DFT results

Mg2HgZn5Se8 in #156, uniaxially strained by +3% along [11-20], zero transverse strain by hybrid DFT (HSE06) → lowest zone-centre optic mode frequency (negative when imaginary) 19.31 1/cm
Ti2CuC in #194 by hybrid DFT (HSE06) → calculated VBM–CBM gap 0.00 eV
TaMoW8 in P-1 by DFT (r2SCAN) → crystallographic density Dx 18.08 g/cm^3, average nearest-neighbour interatomic distance 2.736 Å, unit cell dimension a 5.269 Å, unit-cell parameter b 5.275 Å, cell parameter along the c axis 6.924 Å, average of the 8 shortest interatomic distances from the Mo site 2.748 Å
AgNi2AlO4 in #121 by rVV10 → largest local spin magnetic moment μ_spin 1.511 Bohr magnetons